Simulation summary

According to r²SCAN, Zr<sub>2</sub>PdAu in P4/mmm, #123 has an absorption cross section per particle volume (C<sub>abs</sub>/V) for a small sphere immersed in water, 400 to 700 nm of 28 μm²/μm³ and an absorption cross section per particle volume (C<sub>abs</sub>/V) for a small sphere immersed in water, 700 to 1350 nm of 3.5 μm²/μm³.
According to r²SCAN, Hf6NiSn2 in P-62m has an absorption cross section per particle volume (C<sub>abs</sub>/V) for a small sphere immersed in water, 400 to 700 nm of 16 μm²/μm³ and an absorption cross section per particle volume (C<sub>abs</sub>/V) for a small sphere immersed in water, 700 to 1350 nm of 5.1 μm²/μm³.
According to r²SCAN, La<sub>7</sub>Ru<sub>2</sub>Ga<sub>2</sub> in Imm2, #44 has an absorption cross section per particle volume (C<sub>abs</sub>/V) for a small sphere immersed in water, 400 to 700 nm of 14 μm²/μm³ and an absorption cross section per particle volume (C<sub>abs</sub>/V) for a small sphere immersed in water, 700 to 1350 nm of 4.2 μm²/μm³.
According to r²SCAN, Ni<sub>5</sub>RhZn<sub>6</sub> in Cmmm, #65 has an absorption cross section per particle volume (C<sub>abs</sub>/V) for a small sphere immersed in water, 400 to 700 nm of 25 μm²/μm³ and an absorption cross section per particle volume (C<sub>abs</sub>/V) for a small sphere immersed in water, 700 to 1350 nm of 5.5 μm²/μm³.
According to r²SCAN, Ru<sub>2</sub>CrGe in P4/mmm, #123 has an absorption cross section per particle volume (C<sub>abs</sub>/V) for a small sphere immersed in water, 400 to 700 nm of 9.3 μm²/μm³ and an absorption cross section per particle volume (C<sub>abs</sub>/V) for a small sphere immersed in water, 700 to 1350 nm of 2.5 μm²/μm³.
According to r²SCAN, NdMgSi<sub>2</sub> in I4<sub>1</sub>/amd, #141 has an absorption cross section per particle volume (C<sub>abs</sub>/V) for a small sphere immersed in water, 400 to 700 nm of 13 μm²/μm³ and an absorption cross section per particle volume (C<sub>abs</sub>/V) for a small sphere immersed in water, 700 to 1350 nm of 5.3 μm²/μm³.
At the r²SCAN level, La<sub>5</sub>Ga<sub>4</sub> in C2/m, #12 shows an absorption cross section per particle volume (C<sub>abs</sub>/V) for a small sphere immersed in water, 400 to 700 nm of 19 μm²/μm³ and an absorption cross section per particle volume (C<sub>abs</sub>/V) for a small sphere immersed in water, 700 to 1350 nm of 5.2 μm²/μm³.
According to r²SCAN, NdCuGe<sub>2</sub> in Cmcm, #63 has an absorption cross section per particle volume (C<sub>abs</sub>/V) for a small sphere immersed in water, 400 to 700 nm of 15 μm²/μm³ and an absorption cross section per particle volume (C<sub>abs</sub>/V) for a small sphere immersed in water, 700 to 1350 nm of 4.2 μm²/μm³.
At the r²SCAN level, BaRuRhP<sub>2</sub> in I-4m2, #119 shows an absorption cross section per particle volume (C<sub>abs</sub>/V) for a small sphere immersed in water, 400 to 700 nm of 16 μm²/μm³ and an absorption cross section per particle volume (C<sub>abs</sub>/V) for a small sphere immersed in water, 700 to 1350 nm of 5.9 μm²/μm³.
According to r²SCAN, WCrCo2 in P4/mmm has an absorption cross section per particle volume (C<sub>abs</sub>/V) for a small sphere immersed in water, 400 to 700 nm of 8.0 μm²/μm³ and an absorption cross section per particle volume (C<sub>abs</sub>/V) for a small sphere immersed in water, 700 to 1350 nm of 2.8 μm²/μm³.
At the r²SCAN level, Sc<sub>2</sub>CuGa in Fm-3m, #225 shows an absorption cross section per particle volume (C<sub>abs</sub>/V) for a small sphere immersed in water, 400 to 700 nm of 17 μm²/μm³ and an absorption cross section per particle volume (C<sub>abs</sub>/V) for a small sphere immersed in water, 700 to 1350 nm of 7.3 μm²/μm³.
At the r2SCAN+rVV10 level, Ag<sub>4</sub>SbSe<sub>4</sub> in C2/m, #12 shows an absorption cross section per particle volume (C<sub>abs</sub>/V) for a small sphere immersed in water, 400 to 700 nm of 9.5 μm²/μm³ and an absorption cross section per particle volume (C<sub>abs</sub>/V) for a small sphere immersed in water, 700 to 1350 nm of 6.2 μm²/μm³.
At the r²SCAN level, Rh2Zn2Si in P4/mbm shows an absorption cross section per particle volume (C<sub>abs</sub>/V) for a small sphere immersed in water, 400 to 700 nm of 18 μm²/μm³ and an absorption cross section per particle volume (C<sub>abs</sub>/V) for a small sphere immersed in water, 700 to 1350 nm of 6.4 μm²/μm³.
At the r²SCAN level, PtCu<sub>4</sub>Au<sub>4</sub> in I4/mmm, #139 shows an absorption cross section per particle volume (C<sub>abs</sub>/V) for a small sphere immersed in water, 400 to 700 nm of 23 μm²/μm³ and an absorption cross section per particle volume (C<sub>abs</sub>/V) for a small sphere immersed in water, 700 to 1350 nm of 3.6 μm²/μm³.
According to r²SCAN, Ba<sub>2</sub>Ir<sub>3</sub>CuSn<sub>4</sub> in P-4m2, #115 has an absorption cross section per particle volume (C<sub>abs</sub>/V) for a small sphere immersed in water, 400 to 700 nm of 26 μm²/μm³ and an absorption cross section per particle volume (C<sub>abs</sub>/V) for a small sphere immersed in water, 700 to 1350 nm of 6.7 μm²/μm³.
At the r²SCAN level, La<sub>2</sub>PdAl<sub>2</sub> in C2/m, #12 shows an absorption cross section per particle volume (C<sub>abs</sub>/V) for a small sphere immersed in water, 400 to 700 nm of 18 μm²/μm³ and an absorption cross section per particle volume (C<sub>abs</sub>/V) for a small sphere immersed in water, 700 to 1350 nm of 5.0 μm²/μm³.